Computed values

We ran r2SCAN+rVV10 on the reaction Br(g) → Br(surface) on Br/InP(110) with 12.2 Br atoms nm⁻² adsorbed on the originally clean surface (1.47 nm² cell) (remark: this method missed its lab check on metals; a rebuilt layer, which a real surface needn't reach) and found that its mean energy change of the reaction on going from zero to this coverage is -2.59 eV.
When the reaction HF(g) → HF(surface, split or whole) on β-Si3N4(10-10) (4.5 NH2/nm², 4.5 NH/nm²) after uptake of 4.5 HF/nm² (1.32 nm² cell) is calculated with rev-vdW-DF2//r2SCAN+rVV10 (remark: not checked against measurements), the mean energy change of the reaction on going from zero to this coverage is -1.43 eV and the average ΔE of reaction over the coverage range from 3.0 per nm² to the present coverage is -1.37 eV.